Computed values

GeSe (germanium monoselenide), 2D sheet by LDA → calculated smallest direct gap 0.871 eV
ordered Sc₀.₅In₀.₅N in Fd3̄m by LDA → mean electron mass 0.29 m_e